DFT results

zinc blende AlN with Cr on 4.17% of the cation sites, stress-free, one quasi-random Al46Cr2N48 cell
functional: PBEsol
remark: not checked against measurements
energy above the wurtzite phase: 39.3 meV per formula unit

Ca+Hf co-substituted rocksalt GaN (cation-site fractions: 8.33% Ca, 8.33% Hf), no applied stress, one SQS realization with cell contents Ga40Ca4Hf4N48
functional: HSE06 on r2SCAN+rVV10 geometries
remark: the same calculation in r2SCAN+rVV10 missed its lab check
energy above the wurtzite phase: 663.3 meV per formula unit

Sc-doped zinc-blende GaN (25% of cations replaced), no applied stress, one SQS realization with cell contents Ga36Sc12N48
functional: r²SCAN
remark: not checked against measurements
energy above the wurtzite phase: 35.2 meV per formula unit

zinc blende AlN co-doped with 8.33% Ca and 8.33% Ti on the cation sites, no applied stress, one SQS realization with cell contents Al40Ca4Ti4N48
functional: HSE06 on r2SCAN+rVV10 geometries
remark: not checked against measurements
energy above the wurtzite phase: 54.8 meV per formula unit

Sc-doped zinc-blende AlN (16.7% of cations replaced), no applied stress, one SQS realization with cell contents Al40Sc8N48
functional: r2SCAN+rVV10
remark: not checked against measurements
energy above the wurtzite phase: 43.2 meV per formula unit

hafnium- and carbon-doped cubic rocksalt AlN (8.33% of cation sites and 8.33% of anion sites, respectively), no applied stress, one SQS realization with cell contents Al44Hf4C4N44
functional: PBEsol
remark: the same calculation in r2SCAN+rVV10 missed its lab check
energy above the wurtzite phase: 201.2 meV per formula unit